Computed values

Task: estimate the DFT-PBEsol result for Ce2Pt2In [P4/mbm] (remark: doubtful: the average over energy may be far from the value at the Fermi level itself, and can even change the other way).
Answer: density of states within about 0.4 eV of the Fermi level 2.943 states/eV per atom

Q: What does DFT-PBEsol give for orthorhombic HgGeSe(1 0 0) [Pmn21, orthorhombic] (film 11.6 angstroms in thickness)?
A: The mean distance to the nearest neighbour is 2.627 Å, the distance between the film's outermost nuclei is 9.859 Å and the shortest distance between two atoms is 2.436 Å.

Q: What does DFT (LDA) give for cubic CuZnAs [F-43m, cubic] (remark: doubtful: it includes the strain energy of another functional's geometry)?
A: The formation energy is -0.03 eV/atom.

Task: estimate the hybrid DFT (HSE06) result for Be_Al (site 1 of 3) in monoclinic InGa4Al3As8 [Pm, monoclinic] (1 out of 6).
Answer: calculated widest gap near the Fermi level 1.404 eV and calculated gap between filled and empty levels 0.000 eV

Task: estimate the hybrid DFT (HSE06) result for tetragonal NiAgCu5(1 0 0) [I4mm, tetragonal] (film 3.9 angstroms in thickness) (remark: doubtful: it includes the strain energy of another functional's geometry).
Answer: surface energy 1.28 J/m2

Q: What does DFT (LDA) give for tetragonal WRh(1 1 0) [P4/mmm, tetragonal] (film 5.8 angstroms in thickness)?
A: The calculated band gap is 0.00 eV.
Experiment gives bulk WRh (phase not stated) a band gap of 0 eV (a metal, no gap).

Task: estimate the DFT (r2SCAN) result for hexagonal RhAl3(11-20) [P63/mmc, hexagonal] (film 4.3 angstroms in thickness).
Answer: work function 4.68 eV

Q: What does HISS give for the (100) surface of Ca2CuFeO3S [P4/nmm] (3.7 Å film) (remark: doubtful: the run may have ended in a false, metastable or unconverged electronic or spin state)?
A: The magnetic moment is 0.60 μB/atom.